Simulation summary

Formula  Space group  System  Functional  Remark  Result
Nb-Mo-Co compound NbMo3Co3  P-6m2, No. 187  -  HSE06 hybrid DFT  -  mean density of states in a window of roughly ±0.2 eV centred on EF 0.597 states/eV per atom
1T-niobium diselenide  -  -  GFN1-xTB (tight binding)  -  mean density of states in a window of roughly ±0.2 eV centred on EF 1.212 states/eV per atom; Fermi-surface average of vF 2.055 10⁵ m/s; GH 28.85 GPa; Hill Young's modulus EH 76.31 GPa; second-order elastic constant C11 98.59 GPa; second-order elastic constant C12 33.79 GPa
Rh3Ni5  I-4m2  -  HSE06 hybrid DFT  -  mean density of states in a window of roughly ±0.2 eV centred on EF 0.356 states/eV per atom; DOS spin polarization near EF -61.24 %; largest atomic spin magnetic moment 1.132 μB
Cr2W5  C2/m  -  rMS-RPBEl  -  mean density of states in a window of roughly ±0.2 eV centred on EF 0.499 states/eV per atom
Ca-Pd-Au-In compound Ca2PdAu3In2  P3m1, No. 156  -  HSE06 hybrid DFT  -  mean density of states in a window of roughly ±0.2 eV centred on EF 0.390 states/eV per atom
Ti2Nb5  C2/m  -  HSEsol+SOC  -  mean density of states in a window of roughly ±0.2 eV centred on EF 1.157 states/eV per atom
AuSi4Sb2  C2/m, No. 12  biaxial ε∥ = -1%, (001) plane  r2SCAN+SOC  -  mean density of states in a window of roughly ±0.2 eV centred on EF 0.275 states/eV per atom
Ca3Hg2As4  C2/m  -  r2SCAN meta-GGA  -  mean density of states in a window of roughly ±0.2 eV centred on EF 0.072 states/eV per atom; GH 25.88 GPa; Hill Young's modulus EH 66.42 GPa; VRH Poisson's ratio 0.283; polycrystalline longitudinal sound velocity 3.685 km s⁻¹; transverse elastic wave velocity in the polycrystal 2.027 km s⁻¹
Hf3SnC4 (hafnium tin carbide)  Pm, No. 6  -  HSE06 hybrid DFT  -  mean density of states in a window of roughly ±0.2 eV centred on EF 0.192 states/eV per atom
PdSn6  P4/mmm  -  DFT (PBEsol)  doubtful  mean density of states in a window of roughly ±0.2 eV centred on EF 0.388 states/eV per atom
NbRuSi (niobium ruthenium silicide)  P-62m, No. 189  -  r2SCAN meta-GGA  -  mean density of states in a window of roughly ±0.2 eV centred on EF 0.699 states/eV per atom
ZnTiLa2As2O2  P-4m2, No. 115  under uniaxial strain of +1.5% in the [100] direction  DFT (PBEsol)  -  mean density of states in a window of roughly ±0.2 eV centred on EF 0.535 states/eV per atom; strain energy 1.718 meV/atom; uniaxial stress (tension positive) 1.911 GPa
Mg-Y-Au compound MgYAu2  P63/mmc, No. 194  -  OFR2  -  mean density of states in a window of roughly ±0.2 eV centred on EF 0.619 states/eV per atom
LiCuN (lithium copper nitride)  Pmn21, No. 31  -  DFT (PBEsol)  -  mean density of states in a window of roughly ±0.2 eV centred on EF 0.459 states/eV per atom
HfTaSe4 (hafnium tantalum selenide)  P-3m1, No. 164  biaxial ε∥ = +1.5%, (0001) plane  HSE06+D3(BJ)  -  mean density of states in a window of roughly ±0.2 eV centred on EF 0.322 states/eV per atom
Cr-Ni-Ir compound Cr2NiIr5  I4/mmm, No. 139  -  r2SCAN meta-GGA  -  mean density of states in a window of roughly ±0.2 eV centred on EF 0.934 states/eV per atom; DOS spin polarization near EF 35.92 %; largest atomic spin magnetic moment 2.525 μB
W-Ru-Co-Al compound WRuCoAl  Pmmm, No. 47  -  HSE06 hybrid DFT  -  mean density of states in a window of roughly ±0.2 eV centred on EF 0.211 states/eV per atom; DOS spin polarization near EF 42.98 %; GH 131.9 GPa; Hill Young's modulus EH 334.3 GPa; largest atomic spin magnetic moment 1.781 μB; VRH Poisson's ratio 0.268
Pd-Cu compound Pd5Cu  Cmmm, No. 65  biaxial ε∥ = +0.75%, (001) plane  r2SCAN meta-GGA  -  mean density of states in a window of roughly ±0.2 eV centred on EF 1.268 states/eV per atom; strain energy 0.606 meV/atom; half-trace of the in-plane stress tensor (compression negative) 1.048 GPa
RhPdAs  P4/nmm  -0.8% uniaxial strain along [100]  TASK  -  mean density of states in a window of roughly ±0.2 eV centred on EF 0.138 states/eV per atom
δ′-dititanium nitride  -  biaxial ε∥ = +1.5%, (110) plane  v2-sregTM  -  mean density of states in a window of roughly ±0.2 eV centred on EF 0.428 states/eV per atom
W-Mo-Ni compound WMoNi2  P4/mmm, No. 123  lattice fixed to that of WMoRu2  MS2  -  mean density of states in a window of roughly ±0.2 eV centred on EF 1.078 states/eV per atom; Fermi-surface average of vF 3.358 10⁵ m/s
Sc2CuGa3  P3m1  -  r2SCAN+D3(BJ)-ATM  -  mean density of states in a window of roughly ±0.2 eV centred on EF 0.198 states/eV per atom
Fe2TeSeS2  Pm  at 4 GPa  LAK  -  mean density of states in a window of roughly ±0.2 eV centred on EF 0.088 states/eV per atom
Ru7Ir  P4/mmm  -  MGGAC  -  mean density of states in a window of roughly ±0.2 eV centred on EF 0.968 states/eV per atom; DOS spin polarization near EF -14.08 %; largest atomic spin magnetic moment 1.025 μB